r2SCAN+SOC gives MoTiSi in Fmmm an electronic DOS in a window of about ±0.2 eV centered on the Fermi energy of 0.784 states/eV per atom.
r2SCAN-L gives Sn₂CdSe₂Te in P3m1 ((0001)-plane biaxial strain: -3%) an electronic DOS in a window of about ±0.2 eV centered on the Fermi energy of 0.055 states/eV per atom, a strain energy per atom of 13.31 meV per atom and a mean in-plane normal stress in the tension-positive convention of -2.297 GPa.
rVV10 gives β-AuSe in C2/m (+1.5% uniaxial strain along [001]) an electronic DOS in a window of about ±0.2 eV centered on the Fermi energy of 0.135 states/eV per atom, a strain energy per atom of 0.497 meV per atom and a uniaxial stress (tension positive) of 0.411 GPa.
LDA gives Ru in Fmm2 an electronic DOS in a window of about ±0.2 eV centered on the Fermi energy of 0.752 states/eV per atom, a mean carrier speed at the Fermi energy of 6.051 10⁵ m/s and an energy relative to hcp of 122.1 meV per atom.
r²SCAN predicts that GaY₂La in P4/mmm has an electronic DOS in a window of about ±0.2 eV centered on the Fermi energy of 0.889 states/eV per atom, a mean carrier speed at the Fermi energy of 3.305 10⁵ m/s, a free-carrier plasma energy averaged over all directions of 3.501 eV, a bare in-plane plasma frequency ω_p,ab of 3.716 eV, a c-axis Drude plasma frequency of 3.023 eV and a directionally averaged resistivity–mean free path product of 15.87 10⁻¹⁶ Ω m².
MS-PBEl gives Cu₃Sb in I4/mmm an electronic DOS in a window of about ±0.2 eV centered on the Fermi energy of 0.356 states/eV per atom and a mean carrier speed at the Fermi energy of 8.913 10⁵ m/s.
rSCAN gives CaIn4Sb2 in R-3m an electronic DOS in a window of about ±0.2 eV centered on the Fermi energy of 0.550 states/eV per atom.
HSE predicts that ZnPdZr₄ in P4/mmm has an electronic DOS in a window of about ±0.2 eV centered on the Fermi energy of 0.523 states/eV per atom, a VRH shear modulus G of 50.81 GPa, a Young's modulus E in the Hill approximation of 132.6 GPa, a C11 of 192.2 GPa, a C12 of 65.64 GPa and a C13 of 96.36 GPa.